DFT results

r2SCAN+rVV10 predicts that Te₀.₇₆Sb₀.₂₄ glass (remark: a learned potential made the glass) has a ρ of 5.880 g/cm^3, a Young's modulus E of 20.4 GPa and a formation energy relative to the pure elements of 0.0504 eV atom⁻¹. r2SCAN meta-GGA predicts that Te₀.₈In₀.₁₃Ge₀.₀₇ glass (remark: a learned potential made the glass) has an ε_s of 35.8. HSE06 hybrid DFT predicts that Al₀.₄Ta₀.₃₆Si₀.₂₄O₁.₉₈ glass (remark: a learned potential made the glass) has a calculated bandgap with tail states of 4.88 eV. r2SCAN with HSE06's shift gives silicon-nitrogen-hydrogen glass (59 at.% Si, 25 at.% N and 16 at.% H, 2.550 g/cc) (remark: a learned potential made the glass; this method failed a lab check: refractive index) a n(633 nm) of 3.302. r2SCAN+D3 gives Se₀.₇₅Si₀.₁₈Sb₀.₀₇ glass (remark: a learned potential made the glass) a calculated E_gap (excl. tail states) of 1.87 eV. r2SCAN with HSE06's shift gives amorphous Si37As28Sb5Se30 (remark: a learned potential made the glass) a n(1550 nm) of 3.002. r2SCAN meta-GGA predicts that Se₀.₅₇Sb₀.₂Te₀.₁₅Ge₀.₀₈ glass (remark: a learned potential made the glass) has an ε_s of 19.6. r2SCAN with HSE06's shift gives Se₀.₄₂As₀.₃₉S₀.₁₉ glass (remark: a learned potential made the glass) a n(1550 nm) of 2.723. r2SCAN meta-GGA predicts that Se₀.₆₃Ge₀.₃₇ glass (remark: a learned potential made the glass) has an ε_s of 11.0. r2SCAN with HSE06's shift gives amorphous As15Ge6S79 (remark: a learned potential made the glass) a n(1550 nm) of 2.188. r2SCAN meta-GGA gives Al₀.₆₄B₀.₃₆Ox glass (remark: a learned potential made the glass) an ε_s of 6.61. r2SCAN+rVV10 predicts that S₀.₃₉Sb₀.₃₃Te₀.₁₇Ag₀.₁₁ glass (remark: a learned potential made the glass) has a ρ of 5.071 g/cm^3, a Young's modulus E of 22.9 GPa, a mean bond distance of 2.645 Å and a formation energy relative to the pure elements of -0.120 eV atom⁻¹. r2SCAN meta-GGA predicts that InZnSnOx glass (In:Zn:Sn = 44:34:22) (remark: a learned potential made the glass) has an ε_s of 15.5. r2SCAN meta-GGA gives non-crystalline Fe₀.₅₃Ni₀.₃₂Zr₀.₁₅ (remark: a learned potential made the glass) a ρ of 7.863 g/cm^3, a mean coordination of 12.4, a mean bond distance of 2.652 Å and a formation energy relative to the pure elements of -0.0422 eV atom⁻¹. r2SCAN+rVV10 predicts that amorphous Al54Hf46 oxide (remark: a learned potential made the glass) has a ρ of 6.616 g/cm^3, a Young's modulus E of 157 GPa, an average cation coordination number of 5.54, a mean bond distance of 1.976 Å and a formation energy relative to the pure elements of -3.47 eV atom⁻¹. r2SCAN with HSE06's shift predicts that Ge₀.₄₅Se₀.₂₈S₀.₁₉Si₀.₀₈ glass (remark: a learned potential made the glass) has a n(1550 nm) of 3.707.